Simulation summary

| Formula | Symmetry | Method | Remark | Mixing enthalpy with respect to I4/mcm InTe and I4/mcm GaTe [meV atom⁻¹] |
|---|---|---|---|---|
| InGa3Te4 | I-42m | GGA-PBEsol | doubtful: the cell and its end members may not have kept one structure | 28.38 |
| GaInTe2 | I222 | GGA-PBE | doubtful: the cell and its end members may not have kept one structure | 7.066 |